Calculated properties

| crystal | system | functional | remark | magnitude of the vacuum-level step across the film [eV] |
|---|---|---|---|---|
| isolated slab with 8 metal-atom layers built from bulk P21/c HfO₂ in the (1̄01) orientation | with 3 HCl taken up on each face per 35 Å² cell | PBEsol on r2SCAN+rVV10 geometries | not checked against measurements; some molecules are loosely bound and turn easily; sensitive to the arrangement of H | 0.00 |
| a free-standing (001) film of 6 cation layers cut from tetragonal (P42/nmc) ZrO2 | indexed on a 3.6 × 3.6 × 5.2 Å cell, with 2 HF taken up on each face per 26 Å² cell | PBEsol on r2SCAN+rVV10 geometries | not checked against measurements; it may have no barrier to the lower form; sensitive to the arrangement of H; only metastable | 0.01 |